Simulation summary

Compound; Symmetry; Case; Theory; Result
Hg2Tl6Se2S; C2/m; -; r²SCAN+rVV10; "principal EFG component Vzz at the Hg site 7.07 ×10²¹ V/m²; EFG asymmetry parameter η at the Hg site 0.13; magnitude of the Hg quadrupole coupling constant 66.1 MHz; maximum mercury nuclear quadrupole resonance (NQR) frequency 33.2 MHz"
PuP₂H₈Cl₆; Fm3̄m; -; r²SCAN+rVV10; theoretical band gap with SOC 0.62 eV
Cu₂ZnIn₂S₅; Cm; antisite Cu on the Zn sublattice (CuZn); HSE; "acceptor ionization energy (-1/0) 0.17 eV; charge-state transition level (-1/0) under the CBM 0.98 eV"
RbBiMnI₆; P312; -; r²SCAN + SOC; "orbital moment of Mn with magnetisation in the [0 1 −0.16] direction 0.028 Bohr magnetons; orbital moment of Mn with magnetisation in the [0 0.15 1] direction 0.026 Bohr magnetons"